{"compound": "BiTeBr", "space_group": "P3m1", "method": "r2SCAN+D4", "static k value": 24.5}
{"compound": "hexagonal As2Ga2Sr", "space_group": "P63/mmc", "method": "DFT-r2SCAN", "calculated energy gap [eV]": 0.15}